{"formula": "Fe₃Mn", "sg": "P4/mmm, #123", "xc": "r2SCAN meta-GGA", "calculated bandgap [eV]": 0.00}